tetragonal (P42/nmc) ZrO2 with Ca on 3.12% of the cation sites and compensating vacancies on 1.56% of the O sites, clamped to the polar phase's (111) plane at +1% biaxial strain, in its own lowest orientation, one quasi-random Zr31CaO63 cell
functional: HSE06 on r²SCAN+rVV10 geometries
remark: not checked against measurements
calculated band-gap energy (counting any defect levels): 5.5 eV